## gaseous Si(NMe2)2(OiPr), name: bis(dimethylamido)(isopropoxo)silicon
binary-encounter-Bethe (BEB) theory on Hartree-Fock orbitals with an ωB97M-V threshold results
remark: this method missed its lab check
peak total electron-impact ionization cross section: 27.5 Å²

## aqueous In–P oxidation reaction between H$_2$O$_2$ and the In(OH)$_2$(H$_2$O)–PH$_2$ molecular cluster model of InP, extra explicit H2O: 6, etchant: 1 mol/L, reaction type: multistep oxidation
ωB97M-V/SMD//B3LYP-D4 results
remark: this method missed its lab check; includes the metal's uptake of water; the metal may hold too few waters
electronic energy of the reactant complex relative to the separated reactants: -94.7 kJ/mol
electronic energy of the first transition state relative to the separated reactants (In-O forms and 2 H transfers): -48.4 kJ/mol
electronic energy of the intermediate relative to the separated reactants (with the bond whole and a new group other than water on the metal): -78.7 kJ/mol
electronic energy of the product complex relative to the separated reactants: -411.4 kJ/mol

## Ru(C6H6)(tmm) adsorbed on Ru(0001) precovered with 7.5 CO per nm², 1.59 nm² cell, tmm: trimethylenemethane
rev-vdW-DF2 results
net Bader charge on the adsorbate: 0.24 e
work function change on adsorption: -0.91 eV
highest harmonic wavenumber of the adsorbate: 3127 cm-1

## HfZrO4 (space group Pc), Al on Zr's site next to Ta on Hf's site, polar orthorhombic phase, Hf and Zr in alternate (001) planes, charge -2, atom: Al with 6 O at 1.90 to 2.03 Å, part of the defect
PBEsol ΔSCF on r²SCAN geometries results
remark: such values missed their lab check, which had only other elements
core-level Al 2p binding-energy shift (relative to Al on Hf's site at charge -1): -0.22 eV